Computed values

Compound & Space group & System & Method & Result \\
\hline
LuCoGaO4 & Cm & at 6 GPa & r2SCAN+rVV10 & largest spin moment on one atom 2.492 μB \\
TaSn$_2$ & No. 181 & - & r2SCAN & density of states within about 0.2 eV of the Fermi level 0.478 states/eV per atom; shear modulus (Hill average) 76.34 GPa; Young's modulus (Hill average) 191.0 GPa; energy relative to the Fddd structure 123.1 meV/atom; Poisson's ratio (Hill average) 0.251; longitudinal speed of sound in a polycrystal 4.513 km/s \\
In$_3$PAsSb & No. 6 & uniaxially strained by -1.2% along [100] & PBEsol & calculated band gap 0.0 eV \\
Ti3Co3NiPtAl2 & Cm & -2.4% uniaxial strain along [010] & MACE-MPA-0 (machine-learned potential) & energy relative to the unstrained cell 2.567 meV/atom; uniaxial stress, positive in tension -2.148 GPa \\